First-principles data

Zr5Au4In in P4/mmm by r²SCAN → NN Zr–Au separation 2.98 Å, In–In nearest-neighbor distance 3.12 Å
PbC2O4 (lead(II) oxalate) in P-1 by r²SCAN+rVV10 → NN C–O separation 1.25 Å, NN Pb–O separation 2.45 Å
LiNiCr4Se8 in F-43m by r²SCAN → NN Ni–Se separation 2.37 Å, NN Li–Se separation 2.44 Å, NN Cr–Se separation 2.49 Å
YNiRhGa2 in I-4m2 by r²SCAN → NN Ni–Ga separation 2.41 Å, NN Rh–Ga separation 2.41 Å, NN Y–Ga separation 3.13 Å
ScCoGa in P-62m by r²SCAN → NN Co–Ga separation 2.48 Å, NN Sc–Co separation 2.70 Å
CaScF5 in C2/c by r²SCAN → NN Sc–F separation 1.97 Å, NN Ca–F separation 2.20 Å
V4WCr3 in Pmmm by r²SCAN → NN V–Cr separation 2.51 Å, NN V–W separation 2.57 Å
ZrPd5P in P4/mmm by r²SCAN → NN Pd–P separation 2.45 Å, NN Zr–Pd separation 2.82 Å
Mg2AgGe in P4/mmm by r²SCAN → NN Mg–Ag separation 2.88 Å, NN Mg–Ge separation 2.89 Å
Ba8Sr3CaW4O24 in P-1 by r²SCAN → NN W–O separation 1.91 Å, NN Ca–O separation 2.32 Å, NN Sr–O separation 2.41 Å, NN Ba–O separation 2.66 Å
TiV2 in P63/mmc by r²SCAN → V–V nearest-neighbor distance 2.48 Å, NN Ti–V separation 2.85 Å
Zn3V2TeO10 in P21/c by r²SCAN → NN V–O separation 1.66 Å, NN Te–O separation 1.88 Å, NN Zn–O separation 1.89 Å
Y3Sc5 in Pmm2 by r²SCAN → Sc–Sc nearest-neighbor distance 3.26 Å, NN Y–Sc separation 3.39 Å, Y–Y nearest-neighbor distance 3.44 Å
Y7Co4InGe12 in P4/m by r²SCAN → NN Co–Ge separation 2.31 Å, NN Y–Ge separation 2.94 Å, NN In–Ge separation 2.98 Å
RbLiSb2Cl8 in P-1 by r²SCAN+rVV10 → NN Li–Cl separation 2.42 Å, NN Sb–Cl separation 2.42 Å, NN Rb–Cl separation 3.16 Å
cubic potassium cadmium trifluoride by r²SCAN → NN Cd–F separation 2.19 Å, NN K–F separation 3.10 Å